First-principles data

[r2SCAN+rVV10] amorphous SiO2 with 4.1 F per nm², etch step (*O)2SiF2 + Cl2(g) → (*O)SiClF2 + *OCl (Cl2 breaking the Si-O back bond; once the site has reacted with 1 HF), at a site where one Si atom starts bonded to F at 1.56, F at 1.57, O at 1.60, O at 1.60 Å, 1.45 nm² cell (remark: one patch of a glass that a learned potential made; one site of one small amorphous model; the surface is metastable, as it has a lower form): qTS(Si) of the reacting atom (Bader) = 3.33 e, qTS(O) of the reacting atom (Bader) = -1.49 e